Computed values

Cu (Fm-3m), Si on Cu's site / PBEsol + defect scattering theory / specific residual resistivity (dilute limit) 3.15 μΩ cm per at.%